DFT results

the reaction CCCCC* → CCCC* + C* on Ru(0001)
functional: harmonic transition-state theory on RPBE//rev-vdW-DF2
log₁₀ of the forward rate constant kf (s⁻¹) at 200 °C: 1.8
log₁₀ of the forward rate constant kf (s⁻¹) at 300 °C: 3.8
log₁₀ of the forward rate constant kf (s⁻¹) at 400 °C: 5.1
log10 of the reverse rate constant in s⁻¹ at 300 °C, per site at unit coverages: 2.0

BHN(CH3)2* dissociation to BN(CH3)2* + H* at the (321) surface of molybdenum
functional: harmonic transition-state theory on RPBE//rev-vdW-DF2
log₁₀ of the forward rate constant kf (s⁻¹) at 200 °C: 11.8
log₁₀ of the forward rate constant kf (s⁻¹) at 300 °C: 12.1
log₁₀ of the forward rate constant kf (s⁻¹) at 400 °C: 12.2
log10 of the reverse rate constant in s⁻¹ at 300 °C, per site at unit coverages: 7.7

reaction RhCp(CO)2* → Rh(cyclo[CCHCHCHCH])(CO)2* + H* on Rh(111) precovered with 10.2 O per nm², in-plane cell area 1.57 nm²
functional: harmonic transition-state theory on rev-vdW-DF2
remark: this method missed its lab check on clean surfaces' barriers; may be too fast, as any rise to the separated fragments isn't counted
log₁₀ of the forward rate constant kf (s⁻¹) at 200 °C: -3.7
log₁₀ of the forward rate constant kf (s⁻¹) at 300 °C: -0.8
log₁₀ of the forward rate constant kf (s⁻¹) at 400 °C: 1.2
log10 of the reactive sticking coefficient at 300 °C, neglecting site blocking by the layer: -0.5